Computed values

GGA-PBEsol run on (11-20)-oriented Ga₂BSbAs₂ surface [#156], 3.9 Å thin film finished: surface energy γ = 0.61 J/m^2
GGA-PBE run on Nb5CN4 [I4/m], (110) surface, 14.8 Å film (remark: doubtful: it includes the strain energy of another functional's geometry) finished: surface energy γ = 1.50 J/m^2
MACE-MPA-0 (machine-learned potential) run on (11-20)-oriented α-LiGaO₂ surface, 8.7 Å thin film finished: surface energy γ = 1.42 J/m^2
r²SCAN run on (010)-oriented Ti₂PtNiSi₂ surface [#26], 7.2 Å thin film (remark: doubtful: it includes the strain energy of another functional's geometry) finished: surface energy γ = 2.55 J/m^2
GGA-PBE run on (010)-oriented Na₂SeO₄ surface [#70], 7.8 Å thin film finished: surface energy γ = 0.35 J/m^2
GGA-PBEsol run on Mn2AlB2 MAB phase [Cmmm], (100) surface, 8.6 Å film finished: surface energy γ = 3.54 J/m^2
r²SCAN run on HfGe2 [Cmcm], (001) surface, 3.7 Å film (remark: doubtful: it includes the strain energy of another functional's geometry) finished: surface energy γ = 1.30 J/m^2
SevenNet-l3i5 (machine-learned potential) run on HfTiO4 [C2/m], (100) surface, 6.0 Å film finished: surface energy γ = 0.53 J/m^2